{"compound": "Rh2S3", "system": "(0001) film, about 8 Å thick, with Al for the outermost Rh", "method": "WC", "calculated band gap [eV]": 0.8}
{"compound": "1T-HfSe₂", "space_group": "P3̄m1, #164", "system": "two-dimensional (2D) nanosheet, 1 monolayer", "method": "PBE+D3(BJ)", "ionization potential [eV]": 5.5}
{"compound": "InGaS2", "system": "Ge substituting for Ga in a sheet, 25% Ge", "method": "DFT-PBEsol", "remark": "doubtful", "work function [eV]": 4.8}
{"compound": "(100)-oriented stannite Cu₂CdGeSe₄ surface", "space_group": "I4̄2m, #121", "system": "t_film = 14.3 Å", "method": "DFT-HSE06", "ionization potential [eV]": 6.2}